Calculated properties

When a substitutional vanadium impurity at the Ge site (4-fold site) in cubic spinel germanium(IV) nitride (substituted fraction x = 1/12) is calculated with LDA, the cell length a is 8.188 angstrom, the average distance from the impurity site to the 4 nearest atoms is 1.871 angstrom and the relative variation of the volume per atom is 0.464 %.